Simulation summary

With HSE06 on r2SCAN geometries, we obtain for substitutional Si on the Al site at a mixed-type threading dislocation with b = a + c in AlN [P6_3mc] (slip vector 1/3⟨11-23⟩, slip plane (1-100), line sense [0001], minimum-energy core found, single defect in a cell 10.0 Å long along the line) (remark: the same calculation in r2SCAN missed its lab check in Si; may not be converged with the cell's size) a dislocation binding energy of the defect with charge +1, positive if attractive of 0.62 eV.

With r2SCAN+rVV10, we obtain for the reaction O-H* + O-Si(SiCl3)Cl2* → (O)2Si(SiCl3)Cl* + HCl (later ligand exchange; following O-H* + Si2Cl6 → O-Si(SiCl3)Cl2* + HCl; the grafted Si is bonded to one O of the surface; SiCl3 = trichlorosilyl) on a-SiO2 surface, OH coverage 4.1 nm⁻² (lateral cell area of 1.45 nm²) (remark: may be largely strain; one patch of a glass that a learned potential made) a bond distance of the new Si-O bond in the product state of 1.64 angstrom.

With LDA, we obtain for wurtzite AlN alloyed with Ca and Hf at 8.33% and 8.33% of the cation sites, respectively ((0001) thin film under -3% biaxial strain, one quasirandom Al40Ca4Hf4N48 supercell, monodomain state) (remark: the same calculation in r2SCAN+rVV10 missed its lab check) a piezoelectric charge constant d33,f of a clamped film, perpendicular to the film plane of 3.33 pm/V.

Calculations on silicon-doped Hf0.5Zr0.5O2 in the polar Pca2_1 phase, Si on 6.25% of cation sites (uniform cation-plane-crossing switching path through Pbcm (oxygen crosses), (001) film, ε_biax = -2%, one quasirandom Hf15Zr15Si2O64 cell) with PBEsol (remark: not checked against measurements) yield a polarisation switching barrier of 162.3 meV per formula unit, an energy difference between the reversed and initial states at fixed dopant positions of 0.2 meV per formula unit and a spontaneous polarization Ps (half the switched charge along c) of 78.3 μC/cm2.

Calculations on a vacancy of Si next to a vacancy of Si in diamond cubic Si [Fd-3m] (charge +1, spin 1/2, about C2h symmetry, nucleus: Si with 3 Si at 2.33 to 2.34 Å, with the most spin, mean of 2 alike) with DD-PBE0 on HSE06 geometries (remark: the ground state is unsure; not the lowest state that a search found) yield a Voronoi atomic spin population ρ of 0.311 electrons.

Calculations on the reaction Ru(PhEt)(chd)* → Ru(cyclo[C(CHCH3)CHCHCHCHCH])(chd)* + H* on Ru(0001) precovered with 5.0 H per nm² (1.59 nm² cell, PhEt: ethylbenzene, chd: 1,3-cyclohexadiene) with rev-vdW-DF2 (remark: the search may have missed a lower arrangement of the layer) yield a transition-state C–H bond length for the bond being broken of 1.47 angstrom, a TS imaginary mode frequency with a frozen slab (absolute value) of 847 cm-1, a net adsorbate charge at the transition state from Bader analysis of -0.16 e and a zero-point energy correction to the forward activation energy of -0.14 eV.

With transition-state theory on optB88-vdW//r2SCAN+rVV10, we obtain for HfI4 adsorbed on a full inhibitor layer of butanethiol (bound by BuSH → C4H9* + S* + ½ H2; 2.7 per nm²) on clean W(110) (slab cell with a surface area of 1.48 nm²) (remark: not checked against measurements; with estimated vibrations) an Arrhenius activation energy Ea,des for desorption of the intact molecule, T = 250 °C of 0.86 eV, a log10 of the molecular desorption rate constant in s⁻¹ at 150 °C of 7.6, a log10 of the molecular desorption rate constant in s⁻¹ at 250 °C of 9.6 and a log10 of the molecular desorption rate constant in s⁻¹ at 350 °C of 11.0.

Calculations on the Al monovacancy on I4/mmm Al4Ca(101) with Al termination (unreconstructed surface, lowest-energy termination) with r²SCAN (remark: not checked against measurements; this ideal face wouldn't be stable in equilibrium) yield a Vineyard hopping prefactor ν across [010] of 34 THz and a ν_imag at the saddle point (magnitude), across [010] of 3.1 THz.

Calculations on a Ga dangling bond backed by two As atoms and one O atom near the Al2O3 interface with the cation-terminated (001) face of In0.5Ga0.5As (0.5 Å into the In0.5Ga0.5As from interface 1, the upper cation-terminated (001) face of In0.5Ga0.5As against Al2O3, total charge 0, reaction: Ga• + H2O → Ga-OH + H) with r²SCAN (remark: one path at one site in one model; the released atom ends up bonded, not free; the reactants have a lower arrangement; not checked against measurements) yield an initial-state energy relative to the isolated neutral dangling bond and gas-phase H2O of -0.52 eV.

With ωB97M-V//ωB97X-D3(BJ), we obtain for gaseous C4H5N2 (SMILES C[N+]1=[C-][N]C=C1) (remark: not checked against measurements) an ionization energy (adiabatic) of 8.51 eV.

With r²SCAN, we obtain for LiNbO3 [R3c] (LiNbO3-type phase, stretched in the [0001] direction under uniaxial stress conditions) (remark: past the first instability in r2SCAN) a true tensile stress at 27.5% strain of 24.3 GPa.

With scalar-relativistic LDA, we obtain for a pair of neutral Zr and Hg atoms in vacuum (CM-frame energies, classical scattering off the repulsive wall of the lowest electronic state found) (remark: not checked against measurements) a diffusion cross-section Q⁽¹⁾ at E = 100 eV of 5.37 Å², a diffusion cross-section Q⁽¹⁾ at E = 300 eV of 3.47 Å², a diffusion cross-section Q⁽¹⁾ at E = 1000 eV of 2.02 Å² and a diffusion cross-section Q⁽¹⁾ at E = 3000 eV of 1.12 Å².

Calculations on the gas-phase reaction Al(N(CH3)2)(CH3)2 → Al(N(CH3)2)(CH3) + CH3 with a collision-limit estimate on ωB97M(2)//PBE0-D3(BJ) with Lindemann falloff (remark: not checked against measurements) yield a log₁₀ kub (s⁻¹), upper bound at T = 300 °C and p(N2) = 100 Pa of -14.0.

With HSE06, we obtain for Cr on Ga's site in zinc-blende GaAs [F-43m] a d_min(Cr–As), q = +1 of 2.45 angstrom, an off-center displacement of Cr (charge state +1) of 0.11 angstrom, a d_min(Cr–As), q = 0 of 2.45 angstrom, an off-center displacement of Cr (charge state 0) of 0.05 angstrom, a d_min(Cr–As), q = -1 of 2.46 angstrom and an off-center displacement of Cr (charge state -1) of 0.03 angstrom.

With ωB97X-D3(BJ), we obtain for gaseous HfBr2 (name: hafnium dibromide) a ZPE correction of 0.034 eV.

With DD-PBE0, we obtain for a substitutional chlorine impurity (Cl_O) in an amorphous oxide of In and Zn in the atomic ratio 1:1 (EF = EC, with ½Cl2 and ½O2 as reference states) (remark: a learned potential made the glass; not checked against measurements; some sites trap no further electrons) a standard deviation of the defect formation energy across sites (q = +1) of 0.36 eV.

Calculations on a shorted capacitor of tetragonal (P4mm) BaTiO3 (001) between TiC(001) electrodes (17 cation planes thick, ending in TiO2, rock-salt TiC strained to fit the film, abrupt single-domain model) with LDA on r2SCAN+rVV10 geometries (remark: the same calculation in r2SCAN+rVV10 missed its lab check; the electrode is strained by up to 8.2%; carriers spilled into the film in r2SCAN+rVV10, so barriers and fields reflect a pinned band edge, not the interface; includes any change in the interface's bonding) yield a change in electron Schottky barrier height on polarization reversal (P away from minus toward the electrode) of 0.70 eV.

With HSE06, we obtain for wurtzite AlN alloyed with Li and P at 12.5% and 12.5% of the cation sites, respectively (zero stress, single Al36Li6P6N48 SQS, monodomain state) (remark: the same calculation in r2SCAN+rVV10 missed its lab check) a 33 component of the piezoelectric strain tensor d of 8.2 pm/V, a 31 component of the piezoelectric strain tensor d of -3.2 pm/V, a 15 component of the piezoelectric strain tensor d of -3.4 pm/V and a thin-film piezoelectric coefficient d33,f along c, substrate-clamped of 5.73 pm/V.

With PBEsol, we obtain for perovskite SrTiO3 with 1 La for Sr and 1 Al for Ti in 4 formula units (lowest arrangement found, (001) film at +1% biaxial strain, space group P1) (remark: not checked against measurements; for one orientation of the dopants) a wavenumber of the lowest-lying optic mode at the Brillouin-zone centre (20-atom cell, no LO–TO splitting) of 30 cm-1 and a frequency of the hardest optical Γ mode in the 20-atom cell with no LO-TO correction of 803 cm-1.

With HSE06, we obtain for W_i in 4H-SiC (4H polytype, charge +1, spin 1/2, about C3v symmetry, nucleus: W with 6 C at 2.19 to 2.31 Å and 6 Si at 2.21 to 2.55 Å, part of the defect and with the most spin) (remark: transition-metal guests' couplings missed their lab check; much of the isotropic part may be the PAW potential's error; the PAW potential made test molecules' isotropic parts too large; the orbital term is left out, and may be large; the isotropic part lacks core polarization; in a test radical the isotropic part was over 25% off the all-electron value) a ¹⁸³W isotropic hyperfine coupling constant of -93.1 MHz.

With r2SCAN-D4//ωB97X-D3(BJ), we obtain for the product complex of the gas-phase reaction Al(CH3CH(CH3)O)(CH3)2 + Si(OH)(CH3)(OSiH3)2 → Al(OSi(CH3)(OSiH3)2)(CH3)2 + CH3CH(CH3)OH (singlet; second reactant: a molecular model of a silanol beside a methyl; surface modeled: a low-k organosilicate) (remark: not checked against measurements) a H − H(separated reactants) at 298 K of -150.7 kJ mol⁻¹.

Calculations on a Ge dangling bond (backed by three Ge) near the interface of GeO2 on Ge(001) (0.9 Å into the Ge from interface 1, total charge 0, reaction: Ge-H + HF → Ge-F + H2) with RPBE (remark: one path at one site in one model; not checked against measurements) yield a forward reaction barrier of 1.58 eV, a backward barrier of 1.36 eV and an energy of the final state relative to the initial state of 0.22 eV.

Calculations on bis(acetylacetonato)dioxomolybdenum adsorbed on a full inhibitor layer of bis(dimethylamino)dimethylsilane (bound by SiMe2(NMe2)2 → SiC6H17N2* + ½ H2; 2.0 per nm²) on bare Mo(110) (1.54 nm² cell, gas at 10 Pa) with transition-state theory on r2SCAN+rVV10 (remark: not checked against measurements; it binds more strongly between the inhibitors; the adsorbed precursor is ionized, so this holds only at about one per cell; with estimated vibrations) yield a log10 θeq of the intact molecule at 250 °C, neglecting reactions of -3.8.

With r2SCAN+rVV10//rev-vdW-DF2, we obtain for Hhfac adsorbed on Ir(111) (Hhfac: hexafluoroacetylacetone (enol)) (remark: the same calculation in rev-vdW-DF2 missed its lab check) an adsorption energy ΔE_ads (exothermic negative) of -2.37 eV and a formation energy ΔEf with respect to gaseous H2O, CH4, HF and H2 of 8.19 eV.

Calculations on 3C-SiC (F-43m) with Te on 3.12% of the Si sites (1.5×10²¹ cm⁻³) (periodic array of neutral dopants, at the undoped r2SCAN lattice, site symmetry -43m, no spin-orbit coupling) with LAK on r2SCAN geometries (remark: the same calculation in HSE06 missed its lab check; another form is close in energy, and other methods may prefer it) yield a calculated ΔEg (undoped host, same electron density, jellium background) of -0.103 eV, a m*e,opt of the undoped host at matched carrier density with jellium compensation of 0.414 m0 and a Drude plasma frequency of the pristine host with the same electron concentration and a uniform compensating background of 3.17 eV.

With LAK on r2SCAN geometries, we obtain for an In atom (bonded to 5 O; 2.77 Å from the defect) at an O vacancy holding two H (charge 0; as two H on metals; the missing O was bonded to 4 In; nearest metals In at 2.1 Å, In at 2.2 Å, In at 2.6 Å, In at 2.6 Å and In at 3.5 Å) in amorphous In-Ga-O with In:Ga = 2:1 (remark: such values missed their lab check, which had only other elements; a learned potential made the glass) a nuclear quadrupole interaction constant C_Q(¹¹⁵In) of 197 MHz.

With r²SCAN, we obtain for (La, Sc)-codoped HfO2 in the antipolar Pbca structure (3.12% and 3.12% cation substitution, respectively, with compensating vacancies at 1.56% of O sites) (zero stress, one Hf30LaScO63 special quasirandom structure (SQS)) (remark: not checked against measurements) an energy difference from the polar Pca2_1 phase, E − E(Pca2_1) of -15.1 meV per formula unit.

Calculations on the reaction Ru(tmm)(CO)3 → Ru(tmm)(CO)2* + CO (Ru(tmm)(CO)3 = tricarbonyl(trimethylenemethane)ruthenium) at a full inhibitor layer of aniline (bound by aniline + OH* → C6H6N* + H2O; 3.8 per nm²), less one molecule per cell, on disordered RuO2 layer on Ru(0001), with 3.8 OH per nm² (a model of ruthenium's native oxide) (slab cell with a surface area of 1.57 nm²) with rev-vdW-DF2//r2SCAN+rVV10 (remark: not checked against measurements; its electronic state is in doubt; one patch of a glass that a learned potential made) yield an energy of the separated products relative to the separated reactants of 0.83 eV.

Calculations on the F_O–F_i complex in m-HfO2 (charge +1, spin 1/2, on the O site with 3 Hf at a mean 2.08 Å, about C1 symmetry, nucleus: Hf with 7 O at 2.04 to 2.24 Å, 4.24 Å from the atom with the most spin) with HSE06 (remark: a lower, rearranged state exists) yield a Voronoi atomic spin population ρ of 0.006 electrons, a local p-channel spin population (PAW-sphere projection) of 0.001 electrons and an integrated d spin density inside the atomic PAW sphere of 0.004 electrons.

Calculations on the aqueous half-reaction [MoO2(OH)(H2O)3]⁺ + e⁻ ⇌ [MoO(OH)3(H2O)] + H2O with LC-ωPBE-D3(BJ)/SMD//B3LYP-D4 with no outer waters and a literature proton hydration energy (remark: the same calculation in ωB97M-V/SMD missed its lab check; the method's mean absolute error on like measurements is 0.44 V) yield a standard electrode potential vs SHE of 0.55 V.

With PBEsol ΔSCF on r2SCAN geometries, we obtain for an added O atom (bonded to 5 Ti at 2.05 to 2.26 Å; in the electrode's outer plane) at O on N's site (in the electrode's outer plane) in a stack of amorphous HfO2 between TiN(001) electrodes (remark: atoms' shifts narrowly missed their lab check; one small model of the interface; the stack has a lower, rebuilt form; the oxide's binding energies are probably too high) an O 1s XPS peak position in binding energy (EF = 0, calibrated to one measured peak) of 530.74 eV.

Calculations on an In atom (bonded to 6 O; 2.87 Å from the defect) at interstitial H (charge +1; as a hydroxyl; nearest metals Zn at 2.3 Å, Ga at 2.5 Å, In at 2.6 Å, Zn at 2.8 Å and In at 2.9 Å) in amorphous InGaZnO4 with a low mass density of 5.53 g cm⁻³ with r²SCAN (remark: such values missed their lab check, which had only other elements; a learned potential made the glass) yield a nuclear quadrupole interaction constant C_Q(¹¹⁵In) of 224 MHz and an EFG tensor asymmetry of 0.61.